Simulation summary

At the LAK on r2SCAN geometries level, 4H-SiC (P63mc) with N on 2.78% of the Si sites (1.3×10²¹ cm⁻³) (periodic array of neutral dopants, site beside 4 C (quasi-cubic), at the undoped r2SCAN lattice, site symmetry m, no spin-orbit coupling) (remark: not checked against measurements; another form is close in energy, and other methods may prefer it; the valence band edge is ill-defined) shows a calculated mean energy of the lowest minority-spin impurity band in the gap (above the valence band edge) of 0.29 eV, a calculated bottom of the lowest minority-spin impurity band in the gap (above the valence band edge) of -0.17 eV, a calculated top of the lowest minority-spin impurity band in the gap (above the valence band edge) of 0.64 eV, an occupied fraction of the lowest minority-spin defect band inside the band gap of 100 %, a share on N of the lowest minority-spin impurity band in the gap of 20 % and a fraction of the lowest minority-spin in-gap impurity band localized on the neighbors of N of 27 %.

At the PBEsol ΔSCF on r2SCAN+rVV10 geometries level, a surface O atom (bonded to 3 Al, and to Nb of the adsorbate; 0.1 Å below the adsorbate-free surface's top heavy atom; O-Al 1.81 to 1.99 Å, O-adsorbate Nb 2.23 Å) beside reacted NbCl5 (split into Cl4Nb (on Al and O) and Cl (on Al)) on clean α-Al2O3(0001) (surface coverage 0.73 nm⁻²) (remark: its lab check passed, but had no case like this; other products may be lower) shows a binding energy E_b of the oxygen 1s level with respect to the vacuum level of the surface without adsorbates (calibrated to one measured line) of 536.30 eV and an oxygen 1s core-electron binding energy shift (ΔCEBE) from the same level in the substrate of 0.83 eV.

At the ωB97X-D3(BJ) level, ligand exchange between Zn(CH3)2 and SiH3N(CH3)2 to give Zn(N(CH3)2)(CH3) and SiH3CH3 in the gas phase shows a ΔS_rxn at 298 K and 1 bar of 0.7 J/(mol K) and a ZPE contribution to the enthalpy of reaction of 0.1 kJ mol⁻¹.

According to ωB97M-V without VV10//ωB97X-D3(BJ), gaseous SbEt2 (name: diethylantimony) (remark: not checked against measurements) has an orientationally averaged static electronic polarizability of 14.4 Å3.

According to r2SCAN+rVV10, the reaction acetone → C3H5O* + H* (by C-H scission) on clean Ru(0001) surface (in-plane cell area 1.01 nm²) (remark: this method missed its lab check on barriers) has an E_TS − E_IS, with the adsorbed state as initial state (IS) of 0.31 eV and a ΔE‡ relative to the separated reactants of -0.98 eV.

At the r²SCAN level, an O atom (bonded to 1 In and 3 Zn; 3.58 Å from the defect) at interstitial H (charge +1; as a hydroxyl; nearest metals Zn at 2.5 Å, Zn at 2.6 Å, In at 2.6 Å, In at 2.6 Å and Zn at 2.8 Å) in amorphous ternary oxide containing indium and zinc in a mole ratio of 1 to 2 (remark: such values missed their lab check; a learned potential made the glass) shows a ¹⁷O quadrupole coupling C_Q (eQV_zz/h) of 1.90 MHz and an asymmetry parameter of the nuclear quadrupole interaction of 0.08.

According to ωB97M-V//r2SCAN+rVV10, the reaction N-H* + SiHCl3 → N-SiHCl2* + HCl on a-Si3N4 with 4.3 NH2/nm² and 4.3 NH/nm² (in-plane cell area 1.16 nm²) (remark: r2SCAN+rVV10 missed its lab check on barriers; includes a surface proton's move; its edge-sharing tetrahedra may be unusually reactive; one patch of a glass that a learned potential made; the slab has a lower form) has an E_TS − E_IS, with the adsorbed state as initial state (IS) of 0.62 eV.

At the HSE06 level, Pd5In3 [Pbam] (r2SCAN structure, axes c < a < b) shows a G/A (ballistic) across (001) of 0.491 ×10¹⁵ S/m², a G/A (ballistic) across (100) of 0.462 ×10¹⁵ S/m², a G/A (ballistic) across (010) of 0.458 ×10¹⁵ S/m², a G/A (ballistic) across (110) of 0.446 ×10¹⁵ S/m², a G/A (ballistic) across (101) of 0.481 ×10¹⁵ S/m² and a G/A (ballistic) across (011) of 0.493 ×10¹⁵ S/m².

According to r²SCAN, Cu diffusion via vacancies in MoSi2 [I4/mmm] (replacing molybdenum, with a molybdenum-site vacancy as its partner) has a magnetic moment of Cu at the transition state of 0.0 μ_B, a relaxation volume at the saddle point of 8.4 Å3, a nearest copper-silicon distance at the transition state of 2.42 Å and a nearest copper-molybdenum distance at the transition state of 2.97 Å.

According to r²SCAN, a Ga atom (bonded to 5 O; 3.89 Å from the defect) at interstitial H (charge -1; as H on metal; nearest metals Ga at 1.7 Å, In at 2.3 Å, Ga at 2.5 Å, Ga at 2.6 Å and Zn at 3.1 Å) in amorphous InGaZnO4 cooled from the melt at 270 K/ps (remark: not checked against measurements; a learned potential made the glass; usually not the lowest form at this charge; without the cell's charged background, about 0.2 eV higher per unit of positive charge; with the core hole its sign may differ) has an initial-state gallium 1s core-electron binding energy minus its mean value in the film without defects of -0.23 eV and a Ga 1s BE shift (initial state only, same atom, defective minus pristine) of -0.10 eV.

According to RPBE//rev-vdW-DF2, monoclinic MoO2 [P21/c] (remark: not checked against measurements) has a formation energy of -1.73 eV/atom. As measured, MoO2 (P21/c) has a formation enthalpy of -588.7 kJ/mol (298 K).

According to rev-vdW-DF2//r2SCAN+rVV10, an inhibitor layer of trimethoxy(phenyl)silane (bound by SiPh(OMe)3 → SiC9H13O3* + ½ H2) on bare W(110) (1.48 nm² cell) (remark: r2SCAN+rVV10 missed its lab check on layers' densities and losses; a molecule has in effect broken) has a saturation packing density, limited by available sites or by a loss of over 2.0 eV in energy gain relative to the first molecule of 1.3 molecules per nm².

At the harmonic transition-state theory on r2SCAN+rVV10//rev-vdW-DF2 level, the decomposition of the NO adsorbate to N and O adatoms on rhodium (211) (remark: the same calculation in rev-vdW-DF2 missed its lab check on barriers; the slab's lower magnetic state isn't used) shows a log10(k_f/s⁻¹) at 200 °C of 7.6, a log10(k_f/s⁻¹) at 300 °C of 8.3, a log10(k_f/s⁻¹) at 400 °C of 8.9 and a log10 of the site-normalized backward rate constant in s⁻¹ at unit coverages, 300 °C of -1.7.

According to PBE0-D3(BJ)/SMD//B3LYP-D4 with 12 explicit outer waters, the reaction [Cu(H2O)4]⁺ + C3H4N2 ⇌ [Cu(C3H4N2)(H2O)3]⁺ + H2O in aqueous solution (ligand, in any protonation state: pyrazole) (remark: the same calculation in ωB97M-V/SMD missed its lab check; the method's mean absolute error on like measurements is 2.2 log units) has a binding constant expressed as log10 K at 25 °C of 7.9.

At the HSE06 level, an O vacancy (charge +1; the missing O was bonded to 2 Ga and 1 Zn; nearest metals Ga at 1.7 Å, Zn at 2.9 Å, Ga at 3.0 Å, Ga at 3.1 Å and Ga at 3.3 Å) in amorphous 1:3:2 indium-gallium-zinc oxide (remark: not checked against measurements; a learned potential made the glass) shows an excess energy over the mean of the next higher and next lower charge states (positive means never the ground state) of 1.28 eV.

According to HSE06 on r2SCAN geometries, an O atom (bonded to 4 In; 2.67 Å from the defect) at interstitial H (charge -1; as H on metal; nearest metals In at 1.8 Å, In at 1.9 Å, In at 2.8 Å, In at 2.9 Å and In at 3.5 Å) in amorphous In2O3 (remark: such values missed their lab check; a learned potential made the glass; usually not the lowest form at this charge) has a ¹⁷O quadrupole coupling C_Q (eQV_zz/h) of 2.61 MHz.

At the r²SCAN level, vacancy-compensated Lu-doped Pca2₁ Hf0.5Zr0.5O2, Lu on 6.25% of cation sites and vacancies on 1.56% of O sites (single-domain (001) epitaxial film at +2% in-plane biaxial strain, single Hf15Zr15Lu2O63 SQS, 1 ∥ long axis, 3 ∥ polarization defined relative to the fluorite phase) (remark: not checked against measurements) shows an e33 piezoelectric coefficient of -1.86 C/m2, an e31 piezoelectric coefficient of -3.03 C/m2, an e32 piezoelectric coefficient of -1.88 C/m2, an e15 piezoelectric coefficient of -0.58 C/m2 and an e24 piezoelectric coefficient of 0.43 C/m2.

According to transition-state theory on HSE06-D3(BJ)//r2SCAN+rVV10, the reaction GeH3C4H9(g) → GeH2C4H9* + H* (dissociative adsorption) at the two atoms of one dimer (bare Si and bare Si) on otherwise hydrogen-terminated Si(001)-2×1 surface (A_cell = 2.36 nm²) (remark: r2SCAN+rVV10 missed its lab check on barriers) has a log10(k_f/s⁻¹) at 400 °C starting from the adsorbed pre-reaction complex of 10.6, a log10(k_f/s⁻¹) at 600 °C starting from the adsorbed pre-reaction complex of 11.0, a log10(k_f/s⁻¹) at 800 °C starting from the adsorbed pre-reaction complex of 11.2 and a log10(k_f/s⁻¹) at 1000 °C starting from the adsorbed pre-reaction complex of 11.4.

According to RPBE-D3//r2SCAN+rVV10, Si(OEt)4 adsorbed on α-cristobalite SiO2(101) with 4.9 single silanols per nm² (molecularly adsorbed at 0.61 per nm²) (remark: the same calculation in r2SCAN+rVV10 missed its lab check) has an adsorption energy, negative when adsorption is favourable of -1.18 eV.

According to HSE06, polar orthorhombic (Pca21) Hf0.25Zr0.75O2 (stress-free, one quasi-random Zr24Hf8O64 cell) has a unit-cell parameter a of 5.262 Å, a unit-cell parameter b of 5.051 Å and a lattice constant c of 5.078 Å.

At the LC-ωPBE-D3(BJ)/SMD//B3LYP-D4 level, the aqueous cleavage of the Si-O bond of SiF3-OSO2OH (a cluster model of SiO2 in sulfuric acid) by F⁻ (3 added explicit waters, c(etchant) = 1 mol/L, along the associative path) (remark: this method missed its lab check; the change with temperature is unreliable) shows a base-10 logarithm of the per-bond Eyring rate in s⁻¹ at 80 °C and an etchant concentration of 1 mol L⁻¹ of 9.1.

According to rev-vdW-DF2, the decomposition CHNH2* → CNH2* + H* over Al-terminated γ-TiAl(110) (remark: not checked against measurements) has a reaction energy E_rxn, non-interacting separate adsorbates of -0.65 eV.

According to ωB97X-D3(BJ), the abstraction reaction NbF5 + SiCl3 → NbF4 + SiCl3F in the gas phase has a molar activation entropy from infinitely separated reactants along the doublet reaction path at 1 bar and 298 K of -169.8 J/(mol K) and a ZPE correction to the doublet barrier height measured from the isolated reactants of 2.0 kJ mol⁻¹.

At the a collision-limit estimate on ωB97M(2)//PBE0-D3(BJ) level, the gas-phase reaction Ti(NEtMe)4 → Ti(NEtMe)3 + NEtMe (remark: not checked against measurements) shows a maximum possible log10 k∞ at 200 °C, k∞ in s⁻¹ of -17.1, a maximum possible log10 k∞ at 300 °C, k∞ in s⁻¹ of -10.5 and a maximum possible log10 k∞ at 400 °C, k∞ in s⁻¹ of -5.9.

According to RPBE, atomic F adsorbed on bare NiSi(010), in the setting Pnma, whose b is the shortest axis (coverage of 0.89 nm⁻²) (remark: not checked against measurements; the thin slab distorts; the surface is metastable, as it has a lower form) has an adsorption energy, negative when adsorption is favourable of -5.21 eV and an energy of adsorption from half an isolated F2 molecule of -4.23 eV.

According to ωB97M-V/SMD//B3LYP-D4, the first transition state in the aqueous oxidation of the Si-H bond of Si(SiH3)3-H (a cluster model of silicon) by ClO⁻ (3 further explicit waters, etchant at 1 mol/L, multistep oxidation; at this point: Si-O forms) has a Si–H(leaving group) Wiberg bond index of 0.84, a partial charge on the central Si from IAO population analysis of 0.09 e, an IAO charge on the leaving H of -0.20 e and a Wiberg index for the partially formed Si-O bond of 0.13.

According to a collision-limit estimate on ωB97M(2)//PBE0-D3(BJ), the gas-phase reaction GeMe3(OSiH3) → GeMe2(OSiH3) + Me (remark: not checked against measurements) has a maximum possible log10 k∞ at 200 °C, k∞ in s⁻¹ of -19.5, a maximum possible log10 k∞ at 300 °C, k∞ in s⁻¹ of -12.9 and a maximum possible log10 k∞ at 400 °C, k∞ in s⁻¹ of -8.2.

According to LDA, Ce-doped m-Hf0.5Zr0.5O2 (P21/c), 6.25 cat% Ce (zero stress, one Hf15Zr15Ce2O64 special quasirandom structure (SQS)) (remark: not checked against measurements) has an E − E_Pca2_1 of -28.8 meV per formula unit.

At the r2SCAN+rVV10//rev-vdW-DF2 level, Ta(HCl)(NH)* dissociation into Ta(NH)* + HCl* on the nitrogen-terminated (10-11) surface of ε-TaN (remark: the same calculation in rev-vdW-DF2 missed its lab check; a lower path, on which other bonds change too, may exist; a reactant or product has no intact minimum; further bonds break past the saddle) shows a barrier height from the adsorbed reactant to the transition state of 0.63 eV.

According to LDA, monoclinic Hf0.5Zr0.5O2, space group P21/c, doped with cobalt (3.12% of cation sites) and containing 1.56% compensating oxygen vacancies (zero stress, one Zr16Hf15CoO63 special quasirandom structure (SQS)) (remark: not checked against measurements) has a smallest pseudocubic lattice constant of 5.072 Å, a length of the middle pseudocubic axis of 5.147 Å and a largest pseudocubic lattice parameter of 5.233 Å.

According to r2SCAN ΔSCF on r2SCAN+rVV10 geometries, a surface Ru atom (bonded to 6 Al and 4 Ru, and to C and Ru of the adsorbate; 0.1 Å above the adsorbate-free surface's top heavy atom) beside reacted RuCp2 (split into C10H9Ru (on Al and Ru) and H (on Ru)) on clean RuAl(110) surface (surface coverage 1.00 nm⁻²) (remark: its lab check passed, but had no case like this; its calibration, in a metal, may not carry over; other products may be lower) has a Ru 3d5/2 binding energy (referenced to the Fermi level, calibrated to one measured line) of 278.81 eV.

According to r2SCAN-D4//ωB97X-D3(BJ), the reaction IrH2F(g) + e⁻ → IrH2(g) + F⁻(g) (remark: not checked against measurements) has a thermochemical reaction threshold ΔE(0 K) of 0.88 eV.